Relaxed structures from a DFT study of the step MoF6 → MoF5* + F* on bare monoclinic HfO2(-111)

They can include metastable forms, forms that only their symmetry keeps from distorting, and reference structures, such as a clean host or a free molecule. Many lattices were held, and may come from another functional. Learned potentials proposed many of the starting structures, and made any amorphous part.

A slab (6 F, 36 Hf, 1 Mo and 72 O atoms), relaxed in r2SCAN+rVV10 with the first 36 atoms held:
115
Lattice="11.8704 0 0 -4.9449 11.0328 0 0 0 22" pbc="T T F"
O 7.925 3.174 4.75
O 2.319 6.852 4.75
O -3.286 10.529 4.75
O 10.59 0.415 5.198
O 4.985 4.093 5.198
O -0.62 7.771 5.198
O 4.385 0.5 5.303
O -1.22 4.177 5.303
O 5.045 7.855 5.303
O 8.164 0.628 5.699
Hf 9.442 2.306 5.654
O 2.559 4.306 5.699
Hf 3.837 5.984 5.654
O -3.046 7.983 5.699
Hf -1.768 9.662 5.654
O 1.771 1.988 5.886
Hf 3.791 2.556 5.91
O 8.036 5.665 5.886
Hf -1.815 6.234 5.91
O 2.431 9.343 5.886
Hf 4.451 9.911 5.91
Hf 6.25 0.095 6.195
Hf 0.579 0.316 6.175
Hf 0.645 3.773 6.195
Hf 6.844 3.994 6.175
Hf 6.91 7.45 6.195
Hf 1.239 7.671 6.175
O 5.826 2.099 6.693
O 0.221 5.776 6.693
O 6.486 9.454 6.693
O -0.571 2.208 6.904
O 5.695 5.886 6.904
O 0.089 9.564 6.904
O 8.513 3.061 7.242
O 2.908 6.738 7.242
O -2.697 10.416 7.242
O 3.725 2.877 7.894
O -1.875 6.538 7.879
O 4.387 10.23 7.88
O 6.628 0.175 8.249
O 7.289 7.514 8.25
O 1.031 3.86 8.254
O 0.232 0.274 8.483
O 6.504 3.944 8.47
O 0.884 7.605 8.473
Hf 5.484 2.038 8.823
Hf -0.114 5.686 8.781
Hf 6.144 9.384 8.771
O 4.224 0.438 9.003
O -1.393 4.102 8.987
Hf 5.965 5.902 9.025
O 4.896 7.774 9.021
Hf 0.379 9.59 9.011
Hf -0.281 2.256 9.05
Hf 8.532 3.486 9.235
Hf 2.92 7.208 9.23
Hf -2.676 10.9 9.246
O 9.645 1.663 9.304
O 4.014 5.367 9.26
O -1.584 9.028 9.271
Hf 8.354 0.082 9.5
Hf 2.795 3.75 9.529
Hf -2.829 7.445 9.462
O 1.754 1.849 9.829
O 8.04 5.488 9.817
O 2.421 9.187 9.777
O 7.238 1.913 10.033
O -3.99 9.274 10
O 1.616 5.585 10.05
O 4.562 3.016 10.402
O -1.072 6.605 10.369
O 5.174 10.249 10.364
O 0.342 9.925 11.023
O -0.287 2.714 11.072
O 5.959 6.15 11.096
O 3.226 7.227 11.335
O -2.409 10.893 11.344
O 8.721 3.564 11.391
O -3.226 7.326 11.533
O 3.05 10.982 11.583
O 2.453 3.667 11.652
Hf 7.786 5.38 11.975
Hf 1.349 1.762 12.11
Hf 1.975 5.661 12.107
Hf 2.029 9.146 12.102
Hf -3.612 9.326 12.056
O 5.595 1.455 12.218
Hf 7.665 1.922 12.217
Hf -1.116 6.941 12.332
Hf 5.139 10.507 12.329
O 0.234 0.041 12.441
O 0.908 7.445 12.437
Hf 4.422 3.15 12.493
Hf 4.932 7.136 12.532
O 6.338 8.711 12.48
O 0.072 5.132 12.587
Hf -0.56 10.842 12.561
O 9.658 1.452 12.719
Hf -1.239 3.446 12.721
O 6.614 3.748 12.926
O -1.759 8.92 12.936
O 3.854 5.385 13.028
O -2.328 5.464 12.991
O 3.216 1.615 13.064
O 3.914 8.966 13.055
F 6.656 6.351 13.486
O 0.957 10.004 13.494
O 0.31 2.598 13.561
F 8.745 3.399 14.057
F 7.242 1.446 14.199
F 4.951 3.151 14.535
Mo 6.932 3.309 15.102
O 6.836 4.907 15.514
F 8.296 2.868 16.272
F 5.993 2.492 16.459

A slab (6 F, 36 Hf, 1 Mo and 72 O atoms), relaxed in rev-vdW-DF2 with the first 36 atoms held:
115
Lattice="11.8704 0 0 -4.9449 11.0328 0 0 0 22" pbc="T T F"
O 7.925 3.174 4.75
O 2.319 6.852 4.75
O -3.286 10.529 4.75
O 10.59 0.415 5.198
O 4.985 4.093 5.198
O -0.62 7.771 5.198
O 4.385 0.5 5.303
O -1.22 4.177 5.303
O 5.045 7.855 5.303
O 8.164 0.628 5.699
Hf 9.442 2.306 5.654
O 2.559 4.306 5.699
Hf 3.837 5.984 5.654
O -3.046 7.983 5.699
Hf -1.768 9.662 5.654
O 1.771 1.988 5.886
Hf 3.791 2.556 5.91
O 8.036 5.665 5.886
Hf -1.815 6.234 5.91
O 2.431 9.343 5.886
Hf 4.451 9.911 5.91
Hf 6.25 0.095 6.195
Hf 0.579 0.316 6.175
Hf 0.645 3.773 6.195
Hf 6.844 3.994 6.175
Hf 6.91 7.45 6.195
Hf 1.239 7.671 6.175
O 5.826 2.099 6.693
O 0.221 5.776 6.693
O 6.486 9.454 6.693
O -0.571 2.208 6.904
O 5.695 5.886 6.904
O 0.089 9.564 6.904
O 8.513 3.061 7.242
O 2.908 6.738 7.242
O -2.697 10.416 7.242
O 3.721 2.876 7.907
O -1.88 6.535 7.892
O 4.383 10.231 7.893
O 6.63 0.178 8.261
O 1.035 3.862 8.266
O 7.292 7.515 8.261
O 0.23 0.271 8.499
O 6.503 3.94 8.484
O 0.881 7.601 8.489
Hf 5.482 2.036 8.836
Hf -0.116 5.684 8.794
Hf 6.141 9.382 8.784
O 4.219 0.434 9.022
O -1.398 4.1 9.007
Hf 5.967 5.903 9.045
O 4.89 7.772 9.034
Hf 0.38 9.592 9.032
Hf -0.278 2.258 9.072
Hf 2.913 7.2 9.249
O 9.646 1.658 9.324
Hf 8.525 3.478 9.254
O 4.013 5.362 9.277
O -1.586 9.023 9.286
Hf -2.684 10.891 9.265
Hf 8.352 0.076 9.53
Hf -2.831 7.437 9.492
Hf 2.794 3.742 9.559
O 8.034 5.482 9.847
O 2.418 9.183 9.802
O 1.75 1.845 9.856
O -3.998 9.265 10.034
O 7.232 1.906 10.068
O 1.61 5.576 10.086
O 4.566 3.008 10.437
O -1.07 6.595 10.404
O 5.177 10.242 10.399
O -0.294 2.71 11.112
O 5.95 6.151 11.132
O 0.332 9.914 11.061
O 8.723 3.556 11.428
O 3.228 7.224 11.369
O -2.412 10.89 11.376
O -3.228 7.317 11.573
O 3.048 10.974 11.623
O 2.454 3.657 11.694
Hf 7.774 5.367 12.02
Hf 2.025 9.138 12.149
Hf -3.615 9.321 12.101
Hf 1.348 1.755 12.156
Hf 1.973 5.654 12.153
O 5.591 1.44 12.259
Hf 7.656 1.919 12.265
Hf -1.125 6.93 12.378
Hf 5.131 10.497 12.376
O 0.228 0.036 12.496
Hf 4.426 3.141 12.544
O 0.902 7.437 12.492
O 6.334 8.702 12.534
O 0.068 5.123 12.644
Hf 4.925 7.126 12.591
Hf -0.57 10.827 12.615
O 9.65 1.447 12.785
Hf -1.242 3.435 12.776
O 6.602 3.741 12.963
O -1.767 8.915 13
O 3.213 1.603 13.129
O 3.844 5.378 13.096
O -2.339 5.453 13.052
O 3.906 8.957 13.122
O 0.312 2.587 13.621
F 6.654 6.34 13.555
O 0.955 9.993 13.555
F 8.733 3.398 14.151
F 7.227 1.427 14.265
F 4.952 3.123 14.608
Mo 6.932 3.276 15.206
O 6.824 4.89 15.606
F 8.302 2.836 16.386
F 5.976 2.463 16.569

A slab (6 F, 36 Hf, 1 Mo and 72 O atoms), relaxed in PBEsol with the first 36 atoms held:
115
Lattice="11.8704 0 0 -4.9449 11.0328 0 0 0 22" pbc="T T F"
O 7.925 3.174 4.75
O 2.319 6.852 4.75
O -3.286 10.529 4.75
O 10.59 0.415 5.198
O 4.985 4.093 5.198
O -0.62 7.771 5.198
O 4.385 0.5 5.303
O -1.22 4.177 5.303
O 5.045 7.855 5.303
O 8.164 0.628 5.699
Hf 9.442 2.306 5.654
O 2.559 4.306 5.699
Hf 3.837 5.984 5.654
O -3.046 7.983 5.699
Hf -1.768 9.662 5.654
O 1.771 1.988 5.886
Hf 3.791 2.556 5.91
O 8.036 5.665 5.886
Hf -1.815 6.234 5.91
O 2.431 9.343 5.886
Hf 4.451 9.911 5.91
Hf 6.25 0.095 6.195
Hf 0.579 0.316 6.175
Hf 0.645 3.773 6.195
Hf 6.844 3.994 6.175
Hf 6.91 7.45 6.195
Hf 1.239 7.671 6.175
O 5.826 2.099 6.693
O 0.221 5.776 6.693
O 6.486 9.454 6.693
O -0.571 2.208 6.904
O 5.695 5.886 6.904
O 0.089 9.564 6.904
O 8.513 3.061 7.242
O 2.908 6.738 7.242
O -2.697 10.416 7.242
O 3.725 2.877 7.894
O -1.876 6.537 7.879
O 4.386 10.231 7.881
O 6.626 0.177 8.248
O 7.288 7.516 8.249
O 1.03 3.861 8.253
O 0.234 0.273 8.481
O 6.505 3.943 8.468
O 0.885 7.604 8.471
Hf 5.482 2.033 8.818
Hf -0.116 5.681 8.775
Hf 6.141 9.38 8.766
O 4.219 0.435 8.995
Hf -0.279 2.259 9.047
O -1.397 4.1 8.985
Hf 5.968 5.905 9.024
O 4.891 7.773 9.012
Hf 0.382 9.592 9.009
Hf 8.525 3.482 9.237
Hf 2.915 7.205 9.23
Hf -2.681 10.897 9.247
O 9.648 1.664 9.306
O 4.017 5.367 9.267
O -1.582 9.029 9.275
Hf 8.353 0.087 9.506
Hf 2.798 3.751 9.534
Hf -2.828 7.446 9.467
O 1.748 1.849 9.831
O 8.035 5.487 9.822
O 2.417 9.188 9.779
O 7.237 1.909 10.036
O 1.618 5.582 10.05
O -3.99 9.27 10.002
O 4.56 3.006 10.401
O -1.074 6.601 10.365
O 5.173 10.247 10.361
O 0.346 9.942 11.019
O -0.287 2.723 11.071
O 5.961 6.169 11.094
O 3.224 7.232 11.335
O -2.412 10.896 11.346
O 8.716 3.562 11.393
O -3.226 7.323 11.537
O 3.054 10.984 11.587
O 2.456 3.668 11.655
Hf 7.783 5.377 11.978
Hf 1.35 1.759 12.105
Hf 1.979 5.665 12.106
Hf 2.03 9.144 12.094
Hf -3.61 9.327 12.056
O 5.599 1.454 12.229
Hf 7.672 1.927 12.232
Hf -1.117 6.938 12.327
Hf 5.138 10.504 12.325
O 0.232 0.042 12.438
O 0.904 7.446 12.424
Hf 4.423 3.143 12.494
Hf 4.93 7.137 12.535
O 6.341 8.717 12.5
O 0.077 5.138 12.607
Hf -0.557 10.839 12.561
O 9.661 1.453 12.728
Hf -1.232 3.446 12.718
O 6.61 3.746 12.933
O -1.757 8.918 12.931
O 3.85 5.394 13.03
O -2.325 5.456 12.984
O 3.216 1.614 13.063
O 3.914 8.967 13.05
F 6.652 6.347 13.489
O 0.954 9.991 13.492
O 0.311 2.591 13.558
F 8.735 3.399 14.062
F 7.237 1.442 14.211
F 4.944 3.155 14.54
Mo 6.926 3.307 15.108
O 6.829 4.913 15.519
F 8.289 2.875 16.282
F 5.98 2.499 16.467
